Relaxed structures from a DFT study of an In vacancy near the interface of Al2O3 on In-terminated InP(001)

They can include metastable forms and reference structures, such as a clean host or a free molecule. Learned potentials proposed many of the starting structures, and made any amorphous part.

A periodic cell (Al116H4In111O196P96, net moment 1 μB), relaxed in HSE06:
523
Lattice="11.8136 11.8136 0 -11.8136 11.8136 0 0.3338 0.4991 31.6408" pbc="T T T"
O -4.254 10.612 0.002
O 7.569 10.604 0.024
In -11.413 11.938 0.042
In 0.392 11.93 0.045
In -5.379 5.609 0.069
In -5.384 17.425 0.059
In -2.818 3.039 0.24
In 2.709 3.244 0.232
In -0.237 6.212 0.191
In -2.836 14.851 0.231
In 2.688 15.061 0.247
In -0.244 18.015 0.196
In -5.834 11.874 0.348
In 5.992 11.869 0.377
In -2.987 9.139 0.658
In 8.838 9.135 0.686
In -8.921 9.137 0.969
In 2.89 9.137 0.979
P 4.481 4.675 1.569
P 4.479 16.486 1.571
P -1.514 4.629 1.745
P -4.438 13.53 1.698
P 7.388 13.536 1.707
P -1.525 16.434 1.747
P 1.483 1.663 1.81
P -4.507 7.425 1.754
P 1.379 7.412 1.846
P 7.304 7.419 1.758
P -1.305 10.697 1.754
P 10.523 10.698 1.761
P 1.471 13.472 1.821
P 1.383 19.224 1.838
P -7.296 10.655 2.032
P 4.513 10.656 2.045
In -0.003 3.158 3.205
In 3.064 6.059 3.213
In -0.032 9.098 3.243
In -2.884 12.055 3.18
In 8.939 12.054 3.183
In -5.937 15.03 3.155
In -0.013 14.969 3.216
In 5.877 15.033 3.16
In 3.064 17.875 3.216
In -0.023 20.906 3.246
In -2.978 6.08 3.259
In -5.852 8.974 3.303
In 5.96 8.97 3.305
In -2.981 17.886 3.264
In -8.884 12.119 3.378
In 2.923 12.123 3.391
P -1.477 1.727 4.731
P -4.452 4.62 4.734
P 1.532 4.609 4.679
P -1.475 7.576 4.711
P -4.35 10.536 4.678
P 7.469 10.534 4.673
P -1.485 13.532 4.74
P -7.319 13.562 4.749
P -4.455 16.422 4.737
P 1.531 16.424 4.683
P -1.47 19.384 4.71
P -7.39 7.579 4.763
P 4.42 7.575 4.763
P -10.323 10.53 4.759
P 1.48 10.528 4.764
P 4.494 13.568 4.754
In 0.054 6.111 6.144
In 5.973 12.013 6.148
In 0.002 0.228 6.182
In -2.945 3.178 6.204
In 2.983 3.182 6.212
In -5.881 6.12 6.218
In 5.928 6.113 6.211
In -8.84 9.084 6.227
In -2.914 9.074 6.197
In 2.965 9.077 6.227
In 8.905 9.073 6.191
In -5.845 12.013 6.157
In -0.004 12.036 6.196
In -2.951 14.984 6.214
In 2.985 15.004 6.225
In 0.059 17.927 6.153
P 1.497 1.697 7.67
P -1.437 4.661 7.653
P 4.449 4.653 7.698
P -4.403 7.617 7.684
P 1.49 7.584 7.678
P 7.412 7.609 7.67
P -7.335 10.565 7.67
P -1.459 10.552 7.692
P 4.478 10.563 7.652
P 10.366 10.558 7.679
P -4.403 13.485 7.691
P 1.504 13.502 7.672
P 7.414 13.493 7.671
P -1.435 16.467 7.654
P 4.456 16.479 7.707
P 1.5 19.41 7.681
In 0.029 3.186 9.14
In -2.899 6.143 9.135
In 0.02 9.067 9.148
In 5.938 9.093 9.137
In -8.833 12.034 9.127
In 3 12.032 9.133
In 8.893 12.034 9.147
In -5.866 14.994 9.138
In 0.036 14.991 9.138
In 5.956 14.991 9.139
In -2.897 17.957 9.123
In 0.028 20.897 9.143
In 2.971 6.125 9.154
In -5.871 9.098 9.166
In -2.927 12.023 9.175
In 2.99 17.966 9.166
P -4.376 4.668 10.607
P 1.483 4.676 10.647
P -1.439 7.599 10.65
P 4.46 7.602 10.616
P 1.513 10.547 10.599
P 7.416 10.56 10.624
P -7.358 13.523 10.608
P -1.419 13.497 10.63
P 4.479 13.519 10.603
P 10.363 13.53 10.626
P -4.376 16.48 10.607
P 1.501 16.489 10.618
P -1.432 19.419 10.631
P 1.497 22.39 10.626
P -7.334 7.615 10.658
P -4.407 10.563 10.676
In 3.011 15.02 12.047
In -2.9 3.221 12.103
In 2.981 3.181 12.054
In -5.82 6.138 12.12
In 5.984 6.174 12.072
In -2.919 9.064 12.133
In 2.951 9.053 12.074
In 8.89 9.078 12.081
In 0.059 12.007 12.111
In 11.804 12.033 12.099
In -5.878 12.097 12.102
In 5.971 12.076 12.087
In -2.865 15.024 12.062
In 0.047 17.955 12.121
In 2.967 20.904 12.084
In 0.022 6.141 12.166
P 4.458 4.673 13.544
P 4.463 10.538 13.466
P 1.549 13.55 13.505
P 1.431 1.813 13.566
P -4.351 7.576 13.638
P 1.497 7.631 13.645
P 7.475 7.588 13.61
P -1.439 10.542 13.579
P -7.358 10.593 13.562
P 10.322 10.554 13.591
P -4.33 13.544 13.568
P 7.446 13.573 13.565
P -1.411 16.462 13.605
P 4.493 16.46 13.553
P 1.509 19.453 13.611
P -1.448 4.662 13.655
In -9.136 11.858 14.791
In -5.544 15.329 14.827
In 3.029 12.044 14.91
In -5.75 9.209 15.035
In 5.988 9.177 14.957
In 3.054 17.964 15.012
In 2.986 6.114 15.059
In -0.073 9.04 15.145
In -2.878 12.022 15.101
In 8.895 12.102 15.064
In 0.08 14.952 15.053
In 5.946 15.004 15.074
In -2.851 17.923 15.127
In -0.094 20.822 15.076
In -0.022 3.212 15.202
In -2.886 6.111 15.204
P 4.578 7.611 16.425
P 1.39 10.766 16.383
P 4.664 13.261 16.44
P 4.572 19.445 16.449
P 7.281 10.752 16.48
P -4.595 10.878 16.485
P -1.33 13.478 16.544
P 1.646 16.421 16.46
P 1.31 22.465 16.472
P 1.646 4.591 16.591
P 10.372 13.456 16.662
P -4.323 16.446 16.689
P 7.387 16.423 16.659
P -1.346 19.267 16.707
P -1.374 7.497 16.783
In 2.925 9.13 17.452
In 8.81 9.115 17.592
In -3.102 9.212 17.594
In -8.745 14.483 17.581
In 2.889 20.852 17.592
In 3.084 14.711 17.67
In 6.275 6.485 17.944
In -5.55 6.483 17.999
P -7.413 12.238 18.026
In 0.258 0.429 18.239
In 0.297 12.31 18.188
In 8.79 14.807 18.16
In -2.655 14.941 18.166
In 0.436 17.776 18.224
In 0.484 6.138 18.409
O 1.468 7.938 18.369
O 1.393 19.588 18.407
In 6.032 12.159 18.479
O 7.27 8.119 18.63
O -4.617 8.171 18.618
H -1.699 16.355 18.656
O 1.44 2.03 18.793
O 1.493 13.91 18.785
O -7.456 15.087 19.129
O 7.755 13.209 19.158
O -3.484 13.485 19.195
O 4.44 15.131 19.176
H -2.219 4.041 19.273
O 2.645 10.13 19.312
O -9.37 10.015 19.383
O 8.572 10.233 19.403
O -3.259 10.22 19.465
O -7.766 12.372 19.617
O 3.351 5.991 19.656
O 3.471 17.843 19.701
Al 1.264 8.974 19.767
O 5.592 10.256 19.815
O 4.287 12.498 19.757
O 0.663 4.624 19.903
Al 4.55 4.799 19.95
O 0.723 16.504 19.909
O -5.789 17.629 19.928
Al 1.096 20.488 19.884
Al -4.81 9.32 19.988
Al 7.089 9.303 19.95
O -0.431 9.37 20.024
Al 4.634 16.627 20.026
O 6.122 17.609 19.999
O -0.563 21.135 20.024
O -6.444 9.922 20.109
O -0.291 11.816 20.091
O 11.477 11.778 20.14
Al 1.088 2.942 20.241
Al 1.117 14.801 20.249
Al 3.929 10.849 20.321
Al -8.007 10.592 20.384
Al -1.753 10.692 20.36
Al 10.031 10.676 20.372
O -0.085 6.998 20.661
Al -7.429 14.085 20.721
Al 4.355 14.044 20.763
O 0.043 18.947 20.78
Al -3.763 13.273 20.883
O -0.437 2.484 21.004
Al 7.934 13.225 20.977
O -5.547 13.976 21.017
O -0.411 14.337 20.996
Al 3.057 6.807 21.129
O 2.257 8.335 21.106
O 6.227 13.971 21.139
O 2.57 2.937 21.234
O 2.588 14.783 21.239
Al 3.159 18.636 21.181
O 2.308 20.13 21.181
Al 0.408 5.528 21.39
O -4.604 8.205 21.423
O 7.104 8.231 21.412
O -2.239 12.277 21.4
O 9.49 12.284 21.37
Al 0.494 17.41 21.398
Al 6.157 6.693 21.511
Al -0.868 8.379 21.538
O -7.071 15.812 21.54
Al -5.579 6.712 21.562
O 4.762 15.82 21.611
Al -0.946 20.224 21.599
O -2.23 9.623 21.718
O 9.468 9.642 21.729
O -3.272 14.94 21.716
O 8.501 14.877 21.695
Al 11.319 12.633 21.83
Al -0.453 12.652 21.813
O -8.744 10.658 22.045
O 3.151 10.664 21.99
Al -1.589 3.271 22.129
O 2.081 5.655 22.12
O 4.51 6.919 22.13
O 7.266 11.928 22.144
O -4.469 11.961 22.072
Al -1.547 15.125 22.142
Al -5.096 15.463 22.057
Al 6.675 15.478 22.135
O 2.153 17.477 22.146
O -7.524 12.927 22.186
O 4.586 18.738 22.202
O 4.245 12.985 22.349
O -0.921 4.902 22.393
O -0.867 16.768 22.364
O -10.619 12.737 22.543
O -4.899 17.242 22.504
Al 3.026 4.092 22.588
Al 2.143 9.271 22.626
O 1.224 12.75 22.551
Al 3.064 15.905 22.619
O 6.936 17.236 22.574
O -1.968 7.409 22.668
Al -3.36 8.589 22.727
Al 8.37 8.586 22.748
O 0.337 9.088 22.7
Al -5.84 12.856 22.695
O -2.037 19.223 22.662
O 0.287 20.926 22.714
Al 2.103 21.069 22.687
Al 5.925 12.88 22.805
Al -8.979 12.206 22.927
Al -2.861 11.498 23.01
Al 8.91 11.468 23.028
Al 2.822 12.146 23.012
O -0.965 11.516 23.302
O 10.8 11.484 23.272
O -0.885 2.294 23.437
O -0.851 14.148 23.444
O -5.349 14.462 23.488
O 6.481 14.475 23.576
Al -1.554 17.854 23.643
Al -1.57 6.032 23.655
O 1.561 3.741 23.761
O 4.122 4.786 23.825
O 2.86 8.12 23.794
O 1.593 15.562 23.783
O 2.86 19.922 23.839
Al 0.986 2.053 23.948
Al 3.77 6.582 23.941
O -3.323 9.989 23.923
O 4.143 16.596 23.881
O 8.455 9.968 23.952
Al -0.048 10.243 24.008
Al 1.007 13.875 23.968
Al 3.808 18.399 23.978
Al -0.069 22.068 24.044
O -4.238 7.695 24.08
O 7.529 7.678 24.084
O -3.03 12.931 24.143
Al -4.515 5.98 24.247
O 1.788 10.364 24.244
O 8.766 12.901 24.17
Al -4.494 17.762 24.181
O 1.733 22.133 24.311
O -2.855 16.966 24.413
O -2.865 5.17 24.462
O -5.711 12.234 24.494
O -9.029 13.128 24.46
O 2.751 13.094 24.541
O -0.104 6.369 24.598
O 6.087 12.241 24.572
O -0.099 18.195 24.603
Al -4.545 13.55 24.738
Al 7.273 13.536 24.809
Al 1.145 5.096 24.885
Al 1.162 16.92 24.9
O 5.19 6.803 24.961
O 5.241 18.625 24.985
Al -1.562 13.426 25.078
Al 10.242 13.412 25.091
Al -3.668 8.949 25.348
Al 2.39 9.002 25.257
Al 2.378 20.796 25.301
O 0.218 1.406 25.402
O 2.598 5.918 25.396
Al 8.129 8.927 25.376
O -0.827 9.552 25.426
O 0.219 13.266 25.428
Al 5.01 16.537 25.431
Al -6.82 16.574 25.388
O -5.045 16.6 25.382
O 6.778 16.599 25.443
O 2.61 17.74 25.431
O -0.853 21.362 25.451
O -5.495 9.58 25.663
O 6.312 9.57 25.678
O -2.375 7.565 25.795
O -2.394 19.364 25.788
Al -3.327 4.094 25.916
Al -0.446 7.773 25.895
Al -3.338 15.905 25.893
Al -0.453 19.585 25.914
O -1.647 3.282 25.966
Al -5.826 11.283 25.978
Al 5.983 11.265 26.037
Al -8.184 13.343 26.012
O -1.659 15.108 25.97
Al 5.373 8.147 26.119
Al -6.429 8.165 26.135
Al 3.627 13.322 26.065
O -7.291 14.934 26.101
O 4.536 14.907 26.145
O -4.074 14.286 26.221
O 7.762 14.286 26.274
O 1.25 8.325 26.383
O -8.097 8.799 26.409
O 3.716 8.811 26.376
O 1.237 20.123 26.426
O 0.991 4.3 26.471
O -2.121 12.248 26.479
O 9.692 12.241 26.501
O 0.991 16.122 26.486
O -7.311 11.929 26.664
O 4.499 11.907 26.729
Al -1.543 10.5 26.901
Al 10.261 10.493 26.93
Al 0.694 0.995 27.014
O -3.205 9.678 26.961
O 8.6 9.666 26.98
Al 0.696 12.819 27.025
Al 2.607 5.124 27.133
O 4.498 5.428 27.087
O 4.506 17.228 27.112
Al -0.453 3.587 27.249
O -0.671 6.516 27.199
O 0.229 11.192 27.245
Al -0.459 15.397 27.247
Al 2.61 16.934 27.159
O -0.691 18.326 27.206
Al -2.427 6.583 27.252
O 6.582 7.513 27.34
O -9.485 13.344 27.258
O 2.328 13.338 27.309
Al -2.448 18.394 27.253
O 0.228 22.999 27.259
O -5.228 7.524 27.356
O -4.972 12.068 27.357
O 6.847 12.069 27.394
O -3.163 16.813 27.436
O -3.125 4.993 27.461
Al -3.449 13.031 27.554
Al 8.373 13.024 27.588
Al 2.609 8.151 27.77
Al 2.609 19.949 27.804
Al -7.029 15.546 27.866
Al 4.79 15.539 27.905
O -0.351 1.993 28.058
O 1.982 6.47 28.12
O -0.361 13.807 28.065
O 1.977 18.272 28.152
Al 5.57 6.361 28.338
Al -3.986 8.752 28.341
O 3.041 3.86 28.368
Al 7.814 8.745 28.356
O -0.924 9.357 28.394
O 3.044 15.67 28.398
Al 5.583 18.172 28.351
O -0.933 21.174 28.416
O 4.226 7.704 28.544
Al -6.501 12.308 28.46
Al 5.311 12.303 28.503
Al 0.334 6.114 28.552
O -6.991 13.981 28.573
O 4.827 13.977 28.621
O -5.624 16.445 28.631
O 6.21 16.44 28.647
Al 0.32 17.921 28.557
O 4.228 19.503 28.573
O -2.864 7.372 28.713
O -3.158 14.435 28.721
O -2.876 19.178 28.72
O -0.158 4.432 28.824
Al 0.391 10.406 28.788
O 8.695 14.429 28.759
O -0.175 16.241 28.827
Al 0.391 22.218 28.804
O 2 9.582 28.851
Al -8.808 13.817 28.895
Al 3.006 13.816 28.94
Al -3.907 16.005 28.913
Al 7.931 16.003 28.931
O 1.998 21.388 28.871
O -5.374 9.71 29
O 6.426 9.708 29.005
O -2.775 12.023 29.013
O 9.048 12.014 29.034
O -8.174 12.006 29.25
O 3.639 12.01 29.302
Al -1.374 13.057 29.387
Al 10.441 13.074 29.392
Al -1.644 8.318 29.703
Al -6.548 8.594 29.682
Al 5.25 8.593 29.677
Al -1.656 20.125 29.714
O -0.207 7.091 29.825
O -0.225 18.895 29.83
O -3.095 9.463 29.854
O 8.703 9.45 29.866
Al -8.784 10.572 29.948
Al -4.05 10.998 29.852
Al 7.77 10.993 29.875
O -0.156 11.739 29.88
O -5.477 12.16 29.941
O -0.152 23.563 29.886
O -5.727 7.05 30.028
O 6.068 7.048 30.019
Al 3.016 10.563 29.957
O 6.346 12.152 29.971
O 1.701 2.171 30.12
O 1.68 13.979 30.144
Al 0.502 3.47 30.179
Al 0.48 15.278 30.184
O -3.719 16.559 30.639
O -0.972 2.479 30.742
O -3.704 4.747 30.653
O -7.616 9.474 30.714
O 4.179 9.458 30.718
O -0.996 14.285 30.736
H -7.568 14.792 30.866
H 4.215 14.795 30.871
O 1.237 4.703 31.217
O 1.215 16.512 31.223
O -9.724 10.894 31.388
O 2.067 10.873 31.395
O -1.351 8.31 31.483
O -1.353 20.121 31.492
